DFT results

At the transition-state theory on optB88-vdW//r²SCAN+rVV10 level, the reaction Ru(CO)3(tmm·H)* + H2 → Ru(CO)2(tmm·H)(H2)* + CO on β-Si3N4(0001) with 6.0 OH and 6.0 NH per nm², carrying the product of O-H* + Ru(tmm)(CO)3 → O-Ru(CO)3(tmm·H)* (1.50 nm² cell, gas at 10 Pa) (remark: not checked against measurements; a lower path may exist; the ligand could probably leave far faster unaided; the slab has a lower form) shows a log10 of the net rate per site in s⁻¹, ignoring competing reactions (150 °C) of -6.8, a log10 of the net rate per site in s⁻¹, ignoring competing reactions (250 °C) of -4.4, a log10 of the net rate per site in s⁻¹, ignoring competing reactions (350 °C) of -2.8 and a log10 of the net rate per site in s⁻¹, ignoring competing reactions (450 °C) of -1.6.
According to harmonic transition-state theory on r²SCAN+rVV10//rev-vdW-DF2, the reaction AlH(iPr-amd)* → Al(iPr-amd)* + H* on Cu(111) (iPr-amd: N,N'-diisopropylacetamidinate) (remark: the same calculation in rev-vdW-DF2 missed its lab check on barriers) has a log10 of the forward rate constant in s⁻¹ (200 °C) of 13.0, a log10 of the forward rate constant in s⁻¹ (300 °C) of 13.1, a log10 of the forward rate constant in s⁻¹ (400 °C) of 13.1 and a log10 of the backward rate constant in s⁻¹ (300 °C, per site at unit coverages) of 11.4.
According to r²SCAN with semicore states, an O atom (bonded to 1 In and 3 Zn at 1.97 to 2.17 Å) in amorphous In-Ga-Zn oxide (In:Ga:Zn = 3:1:2) (defect-free, quenched sample 5) (remark: such values missed their lab check; a learned potential made the glass) has a quadrupole coupling C_Q of ¹⁷O of 1.73 MHz.
At the scalar-relativistic PBE0 level, a neutral In atom interacting with a neutral Xe atom in vacuum (lowest electronic state found, relative to the separate atoms) (remark: not checked against measurements) shows an interaction energy (2.4 Å apart) of 2.255 eV, an interaction energy (2.6 Å apart) of 1.145 eV, an interaction energy (2.8 Å apart) of 0.557 eV, an interaction energy (3 Å apart) of 0.249 eV, an interaction energy (3.25 Å apart) of 0.069 eV and an interaction energy (3.5 Å apart) of -0.001 eV.
According to ωB97M-V/SMD//B3LYP-D4, the aqueous cleavage of the Ge-Ge bond of Ge(OH)2-Ge on an edge of a ten-atom cage cut from germanium and capped with H, as on a (100) face (a cluster model of germanium) by HF (3 further explicit waters, etchant at 1 mol/L, associative path) (remark: this method missed its lab check; ωB97M-V's barriers for Ge and SiGe are far above those from measured etch rates) has a gas-phase electronic part of the Gibbs energy barrier at 25 °C of 49.2 kJ/mol, a continuum solvation part of the Gibbs energy barrier at 25 °C of 14.7 kJ/mol, a zero-point part of the Gibbs energy barrier at 25 °C of 5.5 kJ/mol, a thermal enthalpy part of the Gibbs energy barrier at 25 °C of 0.5 kJ/mol and an entropic (-TΔS) part of the Gibbs energy barrier at 25 °C of 52.0 kJ/mol.
According to transition-state theory on r²SCAN+rVV10, the reaction [CHO2]* + Ru(tmm)(CO)3 → [CHO2]Ru(tmm)(CO)2* + CO (Ru(tmm)(CO)3 = tricarbonyl(trimethylenemethane)ruthenium) at a full inhibitor layer of HCOOH (bound by HCOOH → CHO2* + ½ H2; 5.6 per nm²) on clean TiN (100) facet (1.78 nm² cell, gas at 10 Pa) (remark: not checked against measurements; from a constrained structure, not a true saddle; with estimated vibrations) has a Arrhenius activation energy of the reaction from the adsorbed state (250 °C) of 2.35 eV, a log10 of the prefactor of the reaction from the adsorbed state in s⁻¹ (250 °C) of 13.2, a log10 of the rate constant of the reaction from the adsorbed state in s⁻¹ (250 °C) of -9.5, a log10 of the reverse rate constant in s⁻¹ (250 °C) of 8.5 and a log10 of the reaction probability per collision (250 °C) of -22.6.
At the B2GP-PLYP-D3(BJ)//ωB97X-D3(BJ) level, gaseous TiCpCl2⁻ (triplet, anion of: dichloro(cyclopentadienyl)titanium) (remark: the singlet is spin-contaminated, so the true gap is probably about twice this) shows an electronic energy of the singlet relative to the triplet of 0.30 eV.
According to PBEsol + dilute-defect thermodynamics, Al on Pd's site in PdAl [P213] (remark: not checked against measurements) has an effective (Arrhenius) formation energy at 300 °C (stoichiometric crystal) of 1.59 eV, an effective (Arrhenius) formation energy at 300 °C (0.2 at.% excess Al) of 0.00 eV and an effective (Arrhenius) formation energy at 300 °C (0.2 at.% excess Pd) of 3.18 eV.
At the ωB97X-D3(BJ) level, gaseous Hf(CH2Ph)Cl3⁻ (doublet, rearranged, anion of: (benzyl)trichlorohafnium) shows a shortest Hf-C distance of 2.273 Å and a shortest Hf-Cl distance of 2.401 Å.
According to r²SCAN on HSE06 geometries, the (O_{N}–Va_{Ga}) defect complex in wurtzite GaN [No. 186] (charge -1, spin 1/2, about C1 symmetry, nucleus: O with 3 Ga at 1.89 to 1.90 Å, part of the defect, 3.63 Å from the atom with the most spin) (remark: in a test radical the isotropic part was over 25% off the all-electron value) has an isotropic ¹⁷O hyperfine coupling a of 0.73 MHz and an axial ¹⁷O hyperfine coupling b (A∥ = a + 2b) of -0.34 MHz.
At the HSE06-D3(BJ)//r²SCAN+rVV10 level, the reaction SiH2(g) + H* → SiH3* (insertion in a surface bond) at a surface C atom at a step's edge on hydrogen-terminated 4H-SiC (0001) with bilayer-height steps (2.62 nm² cell) (remark: not checked against measurements; a barrierless path may exist; a structure isn't fully relaxed) shows a transition-state energy (relative to the separated reactants) of 0.29 eV.
According to scalar-relativistic r²SCAN, a neutral N atom interacting with a neutral Ti atom in vacuum (lowest electronic state found, spin-unrestricted) has an expectation value of S² (1.4 Å apart) of 0.75.